First-principles data

gas-phase reaction InHI2 → InI2 + H | ωB97M-V//PBE0-D3(BJ) (remark: not checked against measurements) | bond dissociation enthalpy at 298 K: 270.3 kJ/mol | Gibbs energy of reaction at 298 K and 1 bar: 236 kJ/mol | Gibbs energy of reaction at 500 K and 1 bar: 212 kJ/mol | Gibbs energy of reaction at 700 K and 1 bar: 189 kJ/mol
gas-phase reaction Ga(tBu)Cl2 → GaCl2 + tBu | PBE0-D3(BJ) (remark: not checked against measurements) | bond dissociation enthalpy at 298 K: 255.4 kJ/mol | reaction entropy at 298 K and 1 bar: 186 J/(mol K)